When Ti4Al2CN (P-31m) is calculated with PET-OMat-S (machine-learned potential), the atomic volume is 13.6 A^3/atom.
We ran hybrid DFT (HSE06) on CdN$_{4}$H$_{8}$Cl$_{2}$ (C2/m) and found that its density ρ is 2.534 g/cm³, its mean NN distance is 1.299 Å, its a-axis length is 9.282 Å, its b-axis length is 8.277 Å, its c-axis lattice parameter is 4.388 Å and its angle between the a and c axes of the conventional cell is 105.9 degrees.
When BaMoAsO6 (P-31c) is calculated with hybrid DFT (HSE06), the max. atomic spin moment m$_{s}$ is 0.829 μ_B.
When RuCo3Ni2 (Amm2) is calculated with DFT-PBEsol, the electronic DOS in a window of about ±0.2 eV centered on the Fermi energy is 1.114 states/eV per atom, the spin polarization around the Fermi energy is -19.66 %, the polycrystalline shear modulus in the Voigt-Reuss-Hill approximation is 116.4 GPa, the VRH Young's modulus is 302.3 GPa, the max. atomic spin moment m$_{s}$ is 1.823 μ_B and the Poisson's ratio (Voigt–Reuss–Hill average) is 0.298.